Calculated properties

zincblende gallium(III) arsenide (F-43m, No. 216); LAK; ν_H: 0.215; estimated Vickers hardness (empirical correlation): 7.117 GPa; polycrystalline P-wave velocity: 5.081 km s⁻¹; isotropic aggregate V_S: 3.062 km s⁻¹; Θ_D (elastic): 350.0 K; vs experiment: Poisson's ratio = 0.29 (sphalerite), Knoop hardness = 750 kgf/mm² (300 K), longitudinal speed of sound = 5.24 km/s, transverse speed of sound = 3.35 km/s (single crystal, 300 K, piezoelectrically active shear mode), Debye temperature = 344 K (cubic)
Sn2PbTe3 (P-3m1); PET-MAD-S 1.6 (machine-learned potential); cell volume per atom: 33.5 Å^3/atom
Pt2Pd3Ge2V3 (P3m1); DFT (r2SCAN); average DOS within approximately ±0.2 eV of the Fermi level: 0.811 states/eV per atom; degree of spin polarisation around E_F: 37.75 %; largest single-site spin moment (m_max): 2.350 μB
C4 Nb1 Ta2 Ti1 (Cmmm, No. 65); DFT (r2SCAN); average DOS within approximately ±0.2 eV of the Fermi level: 0.308 states/eV per atom